Computed values

compound & space group & case & theory & remark & result \\
\hline
tetragonal ZnCaBa₄(110) slab & P4/mmm & t_film = 8.7 Å & vdW-DF2 & - & density of electronic states g(E) within roughly 0.2 eV on either side of the Fermi level 1.596 states/eV per atom \\
rhombohedral ZnAu₄ & R-3m & - & r2SCAN meta-GGA & - & density of electronic states g(E) within roughly 0.2 eV on either side of the Fermi level 0.279 states/eV per atom \\
tetragonal Ga₂Mo₂Hf & P4/mbm & - & HSE06 hybrid DFT & - & density of electronic states g(E) within roughly 0.2 eV on either side of the Fermi level 0.196 states/eV per atom \\
orthorhombic Zn₅Pt₆Mn(010) slab & Cmmm & t_film = 6.0 Å & DFT (PBEsol) & not the ground state; doubtful & density of electronic states g(E) within roughly 0.2 eV on either side of the Fermi level 0.297 states/eV per atom \\
MnPdTe2 & R3m & - & rVV10 & - & density of electronic states g(E) within roughly 0.2 eV on either side of the Fermi level 0.470 states/eV per atom; ⟨vF⟩ 4.633 10⁵ m/s; spin polarisation near the Fermi level 30.32 %; maximum spin magnetic moment on a single atom 3.698 Bohr magnetons \\
tetragonal Np₂Se₅(001) slab & P4₂/nmc & t_film = 15.5 Å & DFT (PBEsol) & - & density of electronic states g(E) within roughly 0.2 eV on either side of the Fermi level 2.294 states/eV per atom; spin polarisation near the Fermi level 94.52 % \\
tetragonal WTi₂(110) slab & I4/mmm & t_film = 6.8 Å & r2SCAN meta-GGA & - & density of electronic states g(E) within roughly 0.2 eV on either side of the Fermi level 1.653 states/eV per atom \\
tetragonal Pt₂Hf(001) slab & I4/mmm & t_film = 13.0 Å & r2SCAN meta-GGA & - & density of electronic states g(E) within roughly 0.2 eV on either side of the Fermi level 0.517 states/eV per atom \\
rhombohedral Al₄Ni₂IrRu & R-3m & - & HSE06 hybrid DFT & - & density of electronic states g(E) within roughly 0.2 eV on either side of the Fermi level 0.420 states/eV per atom \\
rhombohedral GaTi₂C(11-20) slab & R3m & t_film = 7.6 Å & r2SCAN+SOC & - & density of electronic states g(E) within roughly 0.2 eV on either side of the Fermi level 0.767 states/eV per atom \\
Al₂NiPt & - & slab model of the (110) surface, ~8 Å thick, outermost Al replaced by Ga & DFT (PBEsol) & doubtful & density of electronic states g(E) within roughly 0.2 eV on either side of the Fermi level 0.496 states/eV per atom \\
Sc2Ir3Zn & P-3m1 & - & optB86b-vdW & - & density of electronic states g(E) within roughly 0.2 eV on either side of the Fermi level 0.325 states/eV per atom \\